DFT results

r2SCAN meta-GGA gives tetragonal CsGaTe2 [P42/m, tetragonal] (remark: without LO-TO splitting) a maximum zone-center phonon frequency (no LO-TO splitting) of 237 cm⁻¹.
r2SCAN meta-GGA gives monoclinic InMoO4F [C2/m, monoclinic] (at p = 6 GPa) (remark: without LO-TO splitting) a maximum zone-center phonon frequency (no LO-TO splitting) of 1009 cm⁻¹.
PET-OMat-S (machine-learned potential) gives rhombohedral PdPt2Sb2 [R-3m, rhombohedral] (ε_[1-100] = -2%, uniaxial) (remark: without LO-TO splitting) a maximum zone-center phonon frequency (no LO-TO splitting) of 170 cm⁻¹.
PET-OMAD-S (machine-learned potential) gives monoclinic Ti7MnGe4 [C2/m, monoclinic] (-0.8% biaxial strain parallel to (001)) (remark: without LO-TO splitting) a maximum zone-center phonon frequency (no LO-TO splitting) of 372 cm⁻¹.
r2SCAN meta-GGA predicts that Al4SiC4 [P63mc] (remark: without LO-TO splitting) has a maximum zone-center phonon frequency (no LO-TO splitting) of 914 cm⁻¹.
MACE-MPA-0 (machine-learned potential) predicts that orthorhombic Hf4Ta4SiGe3 [Amm2, orthorhombic] (remark: without LO-TO splitting) has a maximum zone-center phonon frequency (no LO-TO splitting) of 331 cm⁻¹.
HSE06 hybrid DFT predicts that orthorhombic Y2ZnSi2 [Immm, orthorhombic] (remark: without LO-TO splitting) has a maximum zone-center phonon frequency (no LO-TO splitting) of 375 cm⁻¹.
DFT (PBEsol) gives Mg3Zn2Te5 [I-4m2] (on the lattice of Cd3Zn2Te5) (remark: without LO-TO splitting) a maximum zone-center phonon frequency (no LO-TO splitting) of 289 cm⁻¹.
r2SCAN meta-GGA gives Cd4Zn2STe5 [P3m1] (remark: without LO-TO splitting) a maximum zone-center phonon frequency (no LO-TO splitting) of 278 cm⁻¹.
HSE03 predicts that perovskite Ti3AlC (remark: without LO-TO splitting) has a maximum zone-center phonon frequency (no LO-TO splitting) of 715 cm⁻¹.
HSE06 hybrid DFT predicts that tetragonal Ag2CuRu [P4mm, tetragonal] (remark: without LO-TO splitting) has a maximum zone-center phonon frequency (no LO-TO splitting) of 212 cm⁻¹.
PET-MAD-S 1.6+D3(BJ) (machine-learned potential) predicts that RbRhTe2 [R3m] (remark: without LO-TO splitting) has a maximum zone-center phonon frequency (no LO-TO splitting) of 200 cm⁻¹.